{"compound": "amorphous SiO2 with 4.1×10¹⁴ OH/cm²", "system": "RuO4 adsorbed on a full inhibitor layer of butylphosphonic acid (bound by BuPO3H2 + OH* → PC4H10O3* + H2O; 3.4 per nm²), less one molecule per cell,, 1.45 nm² supercell", "method": "transition-state theory on r²SCAN+rVV10", "remark": "not checked against measurements; one patch of a glass that a learned potential made; the slab has a lower form; with estimated vibrations", "Arrhenius Ea for molecular desorption at 250 °C [eV]": 0.54, "log10 of the pre-exponential factor for molecular desorption in s⁻¹ at 250 °C": 15.4, "log10[k_des,mol (s⁻¹)] at 150 °C": 9.0, "log10[k_des,mol (s⁻¹)] at 250 °C": 10.2, "log10[k_des,mol (s⁻¹)] at 350 °C": 11.1}
{"compound": "bare W(110)", "system": "MoO2Cl2 adsorbed on a full inhibitor layer of 3-hexyne (bound by hexyne → C6H9* + ½ H2; 3.4 per nm²), less one molecule per cell,, 1.48 nm² cell", "method": "transition-state theory on r²SCAN+rVV10", "remark": "not checked against measurements; with estimated vibrations", "Arrhenius Ea for molecular desorption at 400 °C [eV]": 4.65, "log10 of the pre-exponential factor for molecular desorption in s⁻¹ at 400 °C": 18.0, "log10[k_des,mol (s⁻¹)] at 250 °C": -26.9, "log10[k_des,mol (s⁻¹)] at 400 °C": -16.8, "log10[k_des,mol (s⁻¹)] at 550 °C": -10.5}
{"compound": "amorphous Si3N4 with 4.3×10¹⁴ cm⁻² NH2 and 4.3×10¹⁴ cm⁻² NH", "system": "MoO2Cl2 adsorbed on a full inhibitor layer of hexafluoroacetylacetone (enol) (bound by Hhfac + NH2* → C5HO2F6* + NH3; 1.7 per nm²), less one molecule per cell,, 1.16 nm² supercell", "method": "transition-state theory on optB88-vdW//r²SCAN+rVV10", "remark": "not checked against measurements; one patch of a glass that a learned potential made; the slab has a lower form; with estimated vibrations", "Arrhenius Ea for molecular desorption at 400 °C [eV]": 1.07, "log10[k_des,mol (s⁻¹)] at 250 °C": 7.0, "log10[k_des,mol (s⁻¹)] at 400 °C": 9.3, "log10[k_des,mol (s⁻¹)] at 550 °C": 10.7}
{"compound": "amorphous Al2O3 with 7.2×10¹⁴ OH/cm²", "system": "bis(ethylcyclopentadienyl)ruthenium adsorbed on a full inhibitor layer of acetylacetone (enol) (bound by Hacac + OH* → C5H7O2* + H2O; 3.6 per nm²), less one molecule per cell,, 1.11 nm² supercell", "method": "transition-state theory on HSE06-D3(BJ)//r²SCAN+rVV10", "remark": "not checked against measurements; one patch of a glass that a learned potential made; the slab has a lower form; with estimated vibrations", "Arrhenius Ea for molecular desorption at 250 °C [eV]": 0.66, "log10[k_des,mol (s⁻¹)] at 150 °C": 10.4, "log10[k_des,mol (s⁻¹)] at 250 °C": 11.9, "log10[k_des,mol (s⁻¹)] at 350 °C": 12.9}